Computed values

* surface reaction Ru(CH$_{3}$CH(CH$_{2}$)CH$_{3}$)Cl(CO)$_{3}$(ads) + H(ads) → RuCl(CO)$_{3}$(ads) + CH$_{3}$CH(CH$_{3}$)CH$_{3}$(ads) on Al/Ru-terminated RuAl(110): rev-vdW-DF2 (remark: this method missed its lab check; a ligand is bound by another atom than usual; a much lower path may exist) activation barrier with respect to the separately adsorbed reactants 1.65 eV
* reaction Ru(acac)2(CO)2* + H* → Ru(acac)(CO)2* + Hacac* on Ru(10-15), Hacac: acetylacetone (enol), acac: acetylacetonate: RPBE//rev-vdW-DF2 (remark: a lower path, on which other bonds change too, may exist; the barrier may be far too high, as the path may not begin at the reactant's lowest pose; only an estimate, as no saddle converged) activation barrier with respect to the separately adsorbed reactants 1.21 eV
* reaction Hf(N(CH3)2)3(Cp)* + H* → Hf(N(CH3)2)2(Cp)* + HN(CH3)2* on Si-terminated HfSi(210) (axes b < c < a): RPBE//rev-vdW-DF2 (remark: only an estimate, as no saddle converged) activation barrier with respect to the separately adsorbed reactants 1.77 eV
* reaction Ir(MeCp)(cod)* + O* → Ir(cyclo[CCH2CH2CHCHCH2CH2CH])(MeCp)* + OH* on Ir(111) precovered with 5.0 O per nm², 1.61 nm² cell, cod: 1,5-cyclooctadiene: optB88-vdW//rev-vdW-DF2 (remark: the same calculation in rev-vdW-DF2 missed its lab check on clean surfaces' barriers) activation barrier with respect to the separately adsorbed reactants 1.14 eV
* the reaction CCHCHCHCC* + O* → CCCHCHCC* + OH* on Rh(100): RPBE//rev-vdW-DF2 activation barrier with respect to the separately adsorbed reactants 1.54 eV
* elementary step Mo(OH)Cl$_{4}$(ads) + H(ads) → MoCl$_{4}$(ads) + H$_{2}$O(ads) on tetragonal MoSi$_{2}$(110) (Mo/Si termination): r²SCAN+rVV10//rev-vdW-DF2 (remark: the same calculation in rev-vdW-DF2 missed its lab check; the saddle is only one stage's, and another may be higher; DFT didn't follow the whole path) activation barrier with respect to the separately adsorbed reactants 1.26 eV
* reaction Hf(N(CH3)2)2(NH2)(Cp)* + H* → Hf(N(CH3)2)(NH2)(Cp)* + HN(CH3)2* on Hf/N-terminated HfN(100): RPBE//rev-vdW-DF2 (remark: a much lower path may exist) activation barrier with respect to the separately adsorbed reactants 2.03 eV
* step MoO$_{2}$F$_{2}$* + B* → MoO$_{2}$F* + BF* on Mo(110) with a preadsorbed B coverage of 23.2 nm⁻², supercell area of 1.12 nm²: RPBE//rev-vdW-DF2 activation barrier with respect to the separately adsorbed reactants 1.23 eV, E$_{TS}$(covered) − E$_{TS}$(clean), both relative to the gas phase 1.62 eV
* reaction Ni(CH2CHCH2)(Cp)* + H* → Ni(CH2CHCH2)* + CpH* on Ni/Si-terminated NiSi(111) precovered with 2.6 H per nm², supercell area of 1.16 nm²: optB88-vdW//rev-vdW-DF2 (remark: the same calculation in rev-vdW-DF2 missed its lab check on clean surfaces' barriers; the layer rearranges into a higher form than its reference, and a lower one may exist; DFT didn't follow the whole path) activation barrier with respect to the separately adsorbed reactants 0.93 eV
* elementary step NiCl$_{2}$(ads) + H(ads) → NiCl(ads) + HCl(ads) on NiAl(110) (Al/Ni termination) precovered with 12.8 H atoms/nm², supercell area of 0.94 nm²: r²SCAN+rVV10//rev-vdW-DF2 (remark: the same calculation in rev-vdW-DF2 missed its lab check on clean surfaces' barriers; the layer rearranges into a higher form than its reference, and a lower one may exist) activation barrier with respect to the separately adsorbed reactants 1.17 eV, E$_{TS}$ − E(separately adsorbed products) 0.37 eV, E$_{TS}$(covered) − E$_{TS}$(clean), both relative to the gas phase -0.19 eV
* the reaction NH* + O* → OH* + N* on Al-terminated D023-ZrAl3(110): optB88-vdW//rev-vdW-DF2 (remark: the same calculation in rev-vdW-DF2 missed its lab check) activation barrier with respect to the separately adsorbed reactants 1.43 eV
* surface reaction CHCHCHCCH(ads) + O(ads) → CHCCHCHC(ads) + OH(ads) on Cu(111): optB88-vdW//rev-vdW-DF2 (remark: the same calculation in rev-vdW-DF2 missed its lab check) activation barrier with respect to the separately adsorbed reactants 1.04 eV
* the reaction TiI4* + SiI3* → TiI3* + SiI4* on Si/Ti-terminated Ti5Si3(0001): rev-vdW-DF2 (remark: this method missed its lab check; the program warned about an electronic state; the barrier may be far too high, as the path may not begin at the reactant's lowest pose) activation barrier with respect to the separately adsorbed reactants 3.36 eV
* elementary step Rh(CH$_{2}$CHCH$_{2}$)(CO)$_{2}$(ads) + H(ads) → Rh(CO)$_{2}$(ads) + CH$_{3}$CHCH$_{2}$(ads) on RhAl(110) (Al/Rh termination) precovered with 7.9 H atoms/nm², supercell area of 1.01 nm²: optB88-vdW//rev-vdW-DF2 (remark: the same calculation in rev-vdW-DF2 missed its lab check on clean surfaces' barriers; the barrier may be too low, as DFT didn't follow the whole path; DFT didn't follow the whole path) activation barrier with respect to the separately adsorbed reactants 0.79 eV
* reaction Ti(CH3)(NH2)Cp2* + H* → Ti(NH2)Cp2* + CH4* on N/Ti-terminated TiN(100): r²SCAN+rVV10//rev-vdW-DF2 (remark: the same calculation in rev-vdW-DF2 missed its lab check) activation barrier with respect to the separately adsorbed reactants 0.89 eV
* reaction AlCl* + H* → Al* + HCl* on Al/Cu-terminated θ-CuAl2(101): r²SCAN+rVV10//rev-vdW-DF2 (remark: the same calculation in rev-vdW-DF2 missed its lab check) activation barrier with respect to the separately adsorbed reactants 1.95 eV
* surface reaction AlH(CH$_{3}$)$_{2}$Cl(ads) + TiCl$_{3}$(ads) → Ti(CH$_{3}$)Cl$_{3}$(ads) + AlH(CH$_{3}$)Cl(ads) on Al-terminated Al$_{3}$Ti(110): rev-vdW-DF2 (remark: this method missed its lab check; a lower path, on which other bonds change too, may exist) activation barrier with respect to the separately adsorbed reactants 0.82 eV
* H$_{2}$* + Cl* → HCl* + H* step on Al/Co-terminated CoAl(110) bearing a Cl precoverage of 7.7 atoms per nm², supercell area of 0.91 nm²: r²SCAN+rVV10//rev-vdW-DF2 (remark: the same calculation in rev-vdW-DF2 missed its lab check on clean surfaces' barriers; it may split as it lands; the energy of spin polarization is rev-vdW-DF2's; DFT didn't follow the whole path; the slab's lower magnetic state isn't used) activation barrier with respect to the separately adsorbed reactants 0.69 eV
* elementary step ScI$_{3}$(ads) + H(ads) → ScI$_{2}$(ads) + HI(ads) on Al$_{3}$Sc(111) (Al/Sc termination) precovered with 10.3 H atoms/nm², supercell area of 1.16 nm²: rev-vdW-DF2 (remark: this method missed its lab check on clean surfaces' barriers; the path's real top is probably higher; only an estimate, as no saddle converged) activation barrier with respect to the separately adsorbed reactants 2.39 eV
* surface reaction Pt(CH$_{2}$CHCH$_{2}$)$_{2}$(ads) + H(ads) → Pt(CH$_{2}$CHCH$_{2}$)(ads) + CH$_{3}$CHCH$_{2}$(ads) on Pt(111): rev-vdW-DF2 (remark: this method missed its lab check; the saddle is only one stage's, and another may be higher; DFT didn't follow the whole path) activation barrier with respect to the separately adsorbed reactants 1.02 eV
* reaction Ni(CH2CHCH2)(Cp)* + H* → Ni(CH2CHCH2)* + CpH* on Al-terminated Ni2Al3(10-11): RPBE//rev-vdW-DF2 (remark: the path may rise further; only an estimate, as no saddle converged) activation barrier with respect to the separately adsorbed reactants 0.74 eV
* surface step TiBr$_{4}$* + SiI$_{3}$* → TiBr$_{3}$* + SiBrI$_{3}$* at the Si-terminated (210) surface of TiSi (axes b < c < a): optB88-vdW//rev-vdW-DF2 (remark: the same calculation in rev-vdW-DF2 missed its lab check; an adsorbate has partly split; close to its periodic image, so may depend on the cell's size) activation barrier with respect to the separately adsorbed reactants 1.12 eV
* reaction of adsorbed NH$_{3}$ with adsorbed oxygen to form adsorbed NH$_{2}$ and adsorbed OH on Al/Cu-terminated η2-CuAl(001), with cell axes ordered b < c < a: RPBE//rev-vdW-DF2 (remark: a lower minimum lies just before the saddle) activation barrier with respect to the separately adsorbed reactants 0.05 eV
* surface reaction CH$_{3}$NCH(ads) + O(ads) → CH$_{3}$NC(ads) + OH(ads) on Ni(111): rev-vdW-DF2 (remark: this method missed its lab check) activation barrier with respect to the separately adsorbed reactants 1.36 eV
* reaction IrCl(CO)3* + H* → Ir(CO)3* + HCl* on Si-terminated IrSi(011) (axes b < a < c) precovered with 10.2 H per nm², supercell area of 1.57 nm²: r²SCAN+rVV10//rev-vdW-DF2 (remark: the same calculation in rev-vdW-DF2 missed its lab check on clean surfaces' barriers; the layer rearranges into a higher form than its reference, and a lower one may exist; only an estimate, as no saddle converged) activation barrier with respect to the separately adsorbed reactants 1.61 eV, E$_{TS}$(covered) − E$_{TS}$(clean), both relative to the gas phase 1.20 eV
* reaction H2* + Cl* → HCl* + H* on Ru/Si-terminated CsCl-type RuSi(110) precovered with 8.2 Cl per nm², supercell area of 0.97 nm²: RPBE//rev-vdW-DF2 (remark: the layer rearranges into a higher form than its reference, and a lower one may exist; the surface itself rearranges; the layer has a lower arrangement that the search missed; the search may have missed a lower arrangement of the layer) activation barrier with respect to the separately adsorbed reactants 1.02 eV
* reaction Ta(N(CH3)2)4(NH)* + H* → Ta(N(CH3)2)3(NH)* + HN(CH3)2* on N-terminated ε-TaN(10-11): rev-vdW-DF2 (remark: this method missed its lab check) activation barrier with respect to the separately adsorbed reactants 2.22 eV
* surface step W(C$_{6}$H$_{6}$)* + O* → W* + cyclo[CH(O)CHCHCHCHCH]* on W(110): optB88-vdW//rev-vdW-DF2 (remark: the same calculation in rev-vdW-DF2 missed its lab check; an adsorbate's ring lies on the surface, and has nearly left its metal; the barrier may be far too high, as the path may not begin at the reactant's lowest pose; only an estimate, as no saddle converged) activation barrier with respect to the separately adsorbed reactants 2.39 eV
* NH$_{3}$* + F* → NH$_{2}$* + HF* on Si-terminated Mo$_{5}$Si$_{3}$(110): optB88-vdW//rev-vdW-DF2 (remark: the same calculation in rev-vdW-DF2 missed its lab check; a lower minimum lies just before the saddle) activation barrier with respect to the separately adsorbed reactants 1.20 eV
* H transfer from adsorbed H$_{2}$O$_{2}$ to adsorbed acac, giving Hacac* + OOH*, on Co(0001), Hacac: acetylacetone (enol), acac: acetylacetonate: r²SCAN+rVV10//rev-vdW-DF2 (remark: the same calculation in rev-vdW-DF2 missed its lab check; its magnetic state may differ from rev-vdW-DF2's; only an estimate, as no saddle converged; a reactant or product has no intact minimum; further bonds break past the saddle) activation barrier with respect to the separately adsorbed reactants 0.73 eV
* surface reaction Si$_{3}$H$_{8}$* + F* ⟶ SiH$_{3}$SiH$_{2}$SiH$_{2}$* + HF* over Si-terminated NbSi$_{2}$(10-12) with 16.3 nm⁻² of preadsorbed F, supercell area of 1.53 nm²: rev-vdW-DF2 (remark: this method missed its lab check on clean surfaces' barriers; the surface itself rearranges; the layer rearranges into a lower form than its reference; it may split as it lands; the layer rearranges into a higher form than its reference, and a lower one may exist; the layer has a lower arrangement that the search missed; may include a further rebuilding of the surface) activation barrier with respect to the separately adsorbed reactants 1.97 eV
* reaction Ti(CH3)Cl3* + Al* → Ti(CH3)Cl2* + AlCl* on Al-terminated γ-TiAl(110) precovered with 17.5 Al per nm², supercell area of 1.37 nm²: r²SCAN+rVV10//rev-vdW-DF2 (remark: the same calculation in rev-vdW-DF2 missed its lab check on clean surfaces' barriers; the energy of spin polarization is rev-vdW-DF2's; only an estimate, as no saddle converged; the slab's lower magnetic state isn't used; the top lies below the separated reactants or products) activation barrier with respect to the separately adsorbed reactants -0.13 eV